crystal; space group; system; functional; remark; result
pristine TiN(100); -; "tetrakis(dimethylamido)hafnium adsorbed on a full inhibitor layer of bis(dimethylamino)dimethylsilane (bound by SiMe2(NMe2)2 → SiC4H12N* + C2H6N*; 1.1 per nm²), slab cell with a surface area of 1.78 nm²"; rev-vdW-DF2//r2SCAN+rVV10; not checked against measurements; E_ads of the molecule (negative = bound) -0.68 eV
aqueous cleavage of the Si-O bond of Si(OH)2-O in the ring Si(OH)2O(SiH2O)3 (a cluster model of SiO2) by H3PO4; -; associative attack at 1 molar etchant, with 3 more water molecules included explicitly; ωB97M-V/SMD//B3LYP-D4; this method missed its lab check; "Δ‡G at 25 °C (greatest increase from the reactants or any preceding local minimum) 72.5 kJ/mol; lg(k/s⁻¹) per bond from Eyring theory at 25 °C and c(etchant) = 1 mol/L 0.1; log k2 (Eyring, per bond, k2 in M⁻¹ s⁻¹, 25 °C, infinite dilution) 0.1"
zinc-blende boron nitride; -; P incorporated on the B sublattice, net charge: +1, unpaired electrons: 1; r2SCAN meta-GGA; -; off-centre shift of phosphorus relative to the lattice site 0.20 angstrom
wurtzite ZnO; P63mc; Mo on Zn's site, charge +4, no free-carrier scattering, 1e20 defects/cm³; HSE06 (partly with r2SCAN force constants) + T-matrix and Boltzmann transport; "the same calculation in r2SCAN missed its lab check on dopants that give free carriers; the change in the bonds probably reaches beyond the atoms calculated; the longest shear waves are probably too slow; rough, as an atom is too loosely held to be harmonic"; "mean inverse phonon lifetime at 0.5 THz from the defect mass difference alone 0.0024 ns⁻¹; mean inverse phonon lifetime at 1 THz from the defect mass difference alone 0.039 ns⁻¹"
low-density non-crystalline InGaZnO4 (mass density 5.24 g/cm³); -; "O atom (bonded to 3 In; 3.18 Å from the defect) at interstitial H (charge -1; as a hydroxyl; nearest metals Zn at 2.5 Å, In at 2.7 Å, In at 2.7 Å, Zn at 3.1 Å and In at 3.3 Å)"; HSE06 on r2SCAN geometries; "such values missed their lab check; a learned potential made the glass; it may ionize in a larger cell; metals trap two of the electrons, and in HSE06 such forms are almost never as stable as charge +1; includes a lasting rearrangement of the glass"; nuclear quadrupole coupling constant C_Q of ¹⁷O 5.58 MHz
NO on H-terminated Si(111), all top-layer Si dangling bonds capped by H; -; adsorbed without dissociation, 0.87/nm²; r2SCAN+rVV10; at best metastable, as a reacted form is lower in r2SCAN+rVV10; "shortest nonbonded distance from N of the adsorbed species to H of the substrate surface 2.56 angstrom; largest N-O bond length change, adsorbed minus free molecule 0.001 angstrom"
β-silicon nitride; No. 176; Mg incorporated on the Si sublattice, atoms exchanged with reservoirs of the pure elements; r2SCAN with HSE06 band edges; not checked against measurements; "formation energy with the Fermi level at midgap 1.71 eV; lowest-formation-energy charge state at midgap -2 e"
O interstitial in amorphous In-Ga-O (In:Ga = 2:1); -; at a site where it rests at charge 0 as a peroxide ion, with O bonded to Ga at 2.02 Å, Ga at 2.02 Å, In at 2.30 Å, and O bonded to In at 2.20 Å, In at 2.21 Å; DD-PBE0; "a learned potential made the glass; not checked against measurements, and a related check on crystals missed; a single hole may be bound too weakly; one site in one model"; correlation energy U -0.90 eV
amorphous indium-zinc oxide (1:5 In:Zn); -; "Zn atom (neighbours O at 1.89, 1.92 and 1.96 Å; nearest metal Zn at 2.75 Å; 1.67 Å from the defect) at an O vacancy (charge +1; the missing O was bonded to 1 In and 3 Zn; nearest metals Zn at 1.3 Å, Zn at 1.7 Å, Zn at 2.3 Å, In at 2.6 Å and Zn at 3.3 Å)"; r2SCAN meta-GGA; "a learned potential made the glass; it may ionize in a larger cell; this form is never the stable one in HSE06"; "s-orbital spin population in the atom's PAW sphere 0.042 electrons; p-orbital spin population in the atom's PAW sphere 0.049 electrons; d-projected spin population within the atomic PAW sphere 0.010 electrons"
zinc-blende Si0.5Ge0.5; -; vacancy-P pair (v_Si–P_Ge), an ordered alloy, charge -2, spin 1/2, about Cs symmetry, nucleus: Ge with 3 Si at 2.42 to 2.47 Å, with the most spin, mean of 2 alike; HSE06 hybrid DFT; the isotropic part lacks core polarization; "smallest-magnitude principal value of the ⁷³Ge hyperfine tensor -206 MHz; ⁷³Ge principal hyperfine coupling constant of intermediate magnitude -208 MHz; principal ⁷³Ge HFCC of greatest magnitude -231 MHz"
clean Mo(110) surface; -; C atom (bonded to H, O and C, and to 2 Mo of the surface) of intact adsorbed MeCHO, surface coverage 0.89 nm⁻²; RPBE ΔSCF on r2SCAN+rVV10 geometries; -; C 1s core-electron binding energy (CEBE) from EF on a scale anchored to one measured line 285.49 eV
gaseous GaCl2(NMe3); -; name: dichloro(trimethylamine)gallium; ωB97M-V//ωB97X-D3(BJ); -; "Ga 4s character of the added electron's orbital in the geometry-optimised anion 42 %; Cl 3p character of the added electron's orbital in the geometry-optimised anion 32 %; Ga 4p character of the added electron's orbital in the geometry-optimised anion 16 %; r_rms (added-electron orbital, anion at its optimized geometry) 2.2 angstrom"
the reaction CH3C(CH2)2NH2* → CH3C(CH)(CH2)NH2* + H* on Mo/N-terminated β-Mo2N(001); -; -; rev-vdW-DF2; -; "C–H distance in the transition state, breaking bond 1.80 angstrom; ν_imag of the transition state (magnitude, slab frozen) 698 1/cm; net adsorbate charge at the transition state from Bader analysis -1.00 e; zero-point energy contribution to the forward activation barrier -0.11 eV"
Au(111)/wz-Al0.67Sc0.33N(0001)/Au(111) heterostructure under short-circuit conditions; -; tFE = 8 cation layers, ordered alloy (minority-cation zigzag chains), Au (fcc) strained to the FE, abrupt interfaces, single domain; PBEsol in Quantum ESPRESSO on r2SCAN+rVV10 geometries; "not checked against measurements; an electrode reconstructed"; normal component of the electric field within the film (negative if directed against the polarisation) -3.6 MV/cm
gaseous HtBu-amd⁺; -; doublet, cation of: N,N'-di-tert-butylacetamidine; ωB97X-D3(BJ); -; zero-point energy 8.504 eV
surface decomposition of SiH2F* to SiH2* + F* on the Si termination of TiSi2(111) in the C54 phase; -; -; harmonic transition-state theory on r2SCAN+rVV10//rev-vdW-DF2; the same calculation in rev-vdW-DF2 missed its lab check on barriers; "lg(k_fwd/s⁻¹) at 200 °C 8.7; lg(k_fwd/s⁻¹) at 300 °C 9.4; lg(k_fwd/s⁻¹) at 400 °C 9.9; log10 kb (s⁻¹ per site, unit coverages) at 300 °C 9.8"
Si2=N• dangling bond near the Si3N4/Si(001) interface; -; 0.0 Å into the Si from interface 2, total charge +1, reaction: among the atoms of N-H + H in a bond of the channel, a step that breaks Si-H and Si-H and forms Si-Si and N-H; HISS; "one path at one site in one model; the reactants have a lower arrangement; the same calculation in HSE06 missed its lab check"; energy of reaction (final minus initial state) -1.85 eV
adsorption system SiH3OC(CH3)(CHC(CH3)(O)) on cobalt (0001); -; -; rev-vdW-DF2; "a lower, chelated state may have been missed; some starts fell apart, so it may be short-lived"; "adsorption zero-point energy difference, adsorbed minus free state -0.05 eV; net adsorbate charge (Bader partitioning of the electron density) -0.18 e; work function change upon adsorption at one adsorbate per 0.85 nm² -1.49 eV; ω_max of the adsorbate (harmonic) 3058 1/cm"
α-quartz silica; -; P-C pair (P_Si–C_Si), charge +1, atom: C with 3 O at 1.28 to 1.29 Å, part of the defect; r2SCAN ΔSCF; such values missed their lab check; "C 1s BE shift referenced to the carbon-on-silicon defect with charge 0 0.95 eV; initial-state contribution to the C 1s core-level shift relative to substitutional C on the Si site in charge state 0 1.07 eV; core-hole screening contribution to the C 1s binding-energy shift with respect to substitutional C_Si with charge 0 -0.12 eV"
first intermediate in the aqueous cleavage of the Si-O bond of SiF3-OPO(OH)2 (a cluster model of phosphosilicate glass) by water; -; "3 further explicit waters, in pure water, associative path; at this point: adduct"; B3LYP-D4/C-PCM; -; length of the Si–O bond to the leaving group 1.652 angstrom
α-tin monoxide; No. 129; H-H pair (H_i–H_i), charge +2, atom: O with 1 H at 0.99 Å, 3 Sn at 2.21 to 2.72 Å and 1 O at 2.72 Å, 1.0 Å from the defect; r2SCAN meta-GGA; -; "QTAIM atomic charge of O in the ground state -1.34 e; O Bader charge variation ΔQ with respect to the perfect lattice -0.02 e"
ethylenediamine-assisted Si–O hydrolysis step in the aqueous etching of SiO2 (modeled by the Si(OH)2F-OSiH3 cluster); -; associative attack at 1 molar etchant, with 3 more water molecules included explicitly; ωB97M-V/SMD//B3LYP-D4; "this method missed its lab check; the change with temperature is unreliable"; "Δ‡G at 80 °C (greatest increase from the reactants or any preceding local minimum) 46.0 kJ/mol; lg(k/s⁻¹) per bond from Eyring theory at 80 °C and c(etchant) = 1 mol/L 6.1"
bare Ru(0001); -; reaction benzotriazole → C6H5N3* (with its ring open), 1.01 nm² cell, gas at 10 Pa; transition-state theory on r2SCAN+rVV10; this method missed its lab check on sticking probabilities; "Arrhenius Ea of the reaction from the adsorbed state at 250 °C 0.18 eV; log10 of the prefactor of the reaction from the adsorbed state in s⁻¹ at 250 °C 13.4; decadic logarithm of the rate coefficient in s⁻¹ for reaction out of the adsorbed state at 250 °C 11.6; decadic logarithm of the reverse reaction rate constant, k in s⁻¹, at 250 °C -2.9; base-10 logarithm of the reactive sticking coefficient, 250 °C 0.0"
gaseous TaCl(OMe); -; name: chloro(methoxo)tantalum; ωB97X-D3(BJ); a ground state's spin is unsure; "charge on the Ta atom from Hirshfeld population analysis (HPA) 0.32 e; charge on the Cl atom from Hirshfeld population analysis (HPA) -0.21 e; Hirshfeld (stockholder) charge of coordinated methoxide -0.11 e; Hirshfeld spin density on Ta 1.00; Hirshfeld spin density on Cl 0.00; Hirshfeld spin population on the methoxy ligand -0.01"
anatase TiO2 with 1 Ga for Ti and 1 V for Ti in 8 formula units; -; lowest arrangement found, stress-free, space group P-42m, the ideal anatase cell's axes a ≤ b; DFT (PBEsol); the same calculation in r2SCAN+rVV10 missed its lab check; "soft-mode wavenumber along a 119 1/cm; polar soft-mode frequency ωSM along b 119 1/cm; soft-mode wavenumber along c 302 1/cm; soft-mode share of the a-axis lattice permittivity 0.14; relative weight of the soft mode in the phonon part of the permittivity (E ∥ b) 0.14; fraction of the c-axis ionic permittivity due to the soft mode 0.34"
rutile TiO2 with 2 Lu for Ti and 1 O vacancy in 8 formula units; -; lowest arrangement found, stress-free, space group Imm2, the ideal rutile cell's axes a ≤ b; DFT-LDA; not checked against measurements; "a-axis length 4.654 angstrom; b-axis lattice constant 4.654 angstrom; unit-cell edge length c 3.075 angstrom; volume per formula unit 33.18 Å3; largest absolute difference between a cell angle and 90° 4.6 °"
Ta3B2; No. 127; -; rev-vdW-DF2; -; "phonon cutoff frequency ν_max, excluding LO–TO splitting 602 1/cm; zero-point vibrational energy 0.058 eV atom⁻¹; vibrational entropy S_vib(298 K), per mol f.u. 111.0 J/(mol K)"
amorphous In-Zn oxide (In:Zn = 5:1); -; metal atom (of those within 4 Å) whose 1s level changes most at interstitial H (charge +1); HSE06 ΔSCF on r2SCAN geometries; "not checked against measurements; a learned potential made the glass; without the cell's charged background, about 0.2 eV higher per unit of positive charge"; "mean In 3d core-level binding-energy shift over 5 In sites (relative to the In mean in the defect-free film) 0.28 eV; lower end of the range of In 3d binding-energy shifts ΔEb at 5 In sites (zero at the In mean of the film without defects) 0.20 eV; ΔBE(In 3d) relative to the In mean in the defect-free film (max of 5 In sites) 0.37 eV"
pristine Cr2O3(01-12) surface; -; reaction Cr(hfac)3* + 3 H* (on O) → Cr vacancy holding 3 H + Cr(hfac)3(g) at a top Cr atom (originally bonded to 5 O), A = 1.32 nm² per surface cell; RPBE//r2SCAN+rVV10; "not checked against measurements; a state may be metastable; crowded by its periodic images"; E_des of the etch product -1.22 eV
HfCl4 on am-HfO2 with a surface OH concentration of 6.7×10¹⁴ cm⁻²; -; adsorbed without dissociation, 0.84/nm²; RPBE-D3//r2SCAN+rVV10; "not checked against measurements; one small patch, and a learned potential made the glass"; Ead (negative values indicate attraction to the surface) -2.17 eV
fcc Cu(001) / Al-terminated θ-CuAl2(001) junction; -; listed bottom to top, common cell with 29:5 surface unit cells, peak strain 0.7%, successive crystals' close-packed directions rotated 3°; DFT (PBEsol); "the same calculation in r2SCAN missed its lab check; an idealized interface"; Wad (CuAl2 on Cu) 2.59 J m-2
amorphous gallium-zinc oxide (1:5 Ga:Zn); -; "O atom (bonded to 4 Zn; 3.73 Å from the defect) at interstitial H (charge -1; as H on metal; nearest metals Zn at 1.6 Å, Zn at 2.7 Å, Zn at 2.8 Å, Zn at 3.0 Å and Zn at 3.2 Å)"; HSE06 on r2SCAN geometries; "such values missed their lab check; a learned potential made the glass; usually not the lowest form at this charge; includes a lasting rearrangement of the glass"; nuclear quadrupole coupling constant C_Q of ¹⁷O 0.89 MHz